* beta-Si3N4, Ti-for-Si substitution paired with a Si antisite on the N site, charge +2, spin 3/2, on the N site with 3 Si at a mean 1.74 Å, about Cs symmetry, nucleus: Ti with 5 N at 2.34 to 2.75 Å and 3 Si at 2.56 to 2.66 Å, part of the defect and with the most spin: r2SCAN on HSE06 geometries (remark: not checked against measurements; the ground state is unsure) CQ(⁴⁷Ti) -26.1 MHz
* wurtzite AlN, Ti-for-Al substitution, charge 0, spin 1/2, about Cs symmetry, nucleus: Ti with 4 N at 1.96 to 2.06 Å, part of the defect and with the most spin: r2SCAN on HSE06 geometries (remark: not checked against measurements) CQ(⁴⁷Ti) 36.2 MHz
* rutile TiO2 (P42/mnm), Pt on Ti's site, charge +2, spin 1, about C1 symmetry, nucleus: Ti with 6 O at 1.81 to 2.14 Å, 2.14 Å from the atom with the most spin, mean of 2 alike: r2SCAN on HSE06 geometries (remark: not checked against measurements) CQ(⁴⁷Ti) -21.5 MHz
* bixbyite In2O3 (Ia-3), N on O's site next to Ti on In's site, charge +1, spin 1/2, on the In site with 6 O at a mean 2.19 Å, about C1 symmetry, nucleus: Ti with 5 O at 1.90 to 2.19 Å and 1 N at 2.02 Å, part of the defect, 2.02 Å from the atom with the most spin: PBEsol on HSE06 geometries (remark: not checked against measurements; this charge is never the stable one) CQ(⁴⁷Ti) -22.9 MHz
* monoclinic HfO2, Zr-for-Hf substitution paired with a Ti-for-Hf substitution, charge -1, spin 1/2, about C1 symmetry, nucleus: Ti with 7 O at 2.03 to 2.32 Å, part of the defect and with the most spin: DD-PBE0 on HSE06 geometries (remark: not checked against measurements) CQ(⁴⁷Ti) 63.5 MHz
* 4H-SiC (P63mc, No. 186), C self-interstitial paired with a Ti-for-Si substitution, 4H polytype, charge +1, spin 1/2, on the quasi-cubic site of Si, about Cs symmetry, nucleus: Ti with 6 C at 1.98 to 2.59 Å, part of the defect, 2.31 Å from the atom with the most spin: DD-PBE0 on HSE06 geometries (remark: not checked against measurements; this charge is never the stable one) CQ(⁴⁷Ti) 55.4 MHz
* periclase (MgO), Ti-for-Mg substitution, charge 0, spin 1, about C2h symmetry, nucleus: Ti with 6 O at 2.14 to 2.19 Å, part of the defect and with the most spin: DD-PBE0 on HSE06 geometries (remark: not checked against measurements) CQ(⁴⁷Ti) -37.5 MHz
* ZrHfO4 (Pc, No. 7), Ti-for-Hf substitution paired with a F-for-O substitution, polar orthorhombic phase, Hf and Zr in alternate (001) planes, charge -1, spin 1, on the O site with 2 Hf and 1 Zr at a mean 2.11 Å, about C1 symmetry, nucleus: Ti with 6 O at 2.16 to 2.40 Å and 1 F at 2.19 Å, part of the defect and with the most spin: PBEsol on HSE06 geometries (remark: not checked against measurements) CQ(⁴⁷Ti) -23.1 MHz
* tetragonal TiSrO3, Au-for-Ti substitution, charge -2, spin 1/2, about C1 symmetry, nucleus: Ti with 6 O at 1.82 to 2.07 Å, 3.9 Å from the atom with the most spin: DD-PBE0 on HSE06 geometries (remark: not checked against measurements; this charge is never the stable one; some of the distortion may be the host's own) CQ(⁴⁷Ti) -22.9 MHz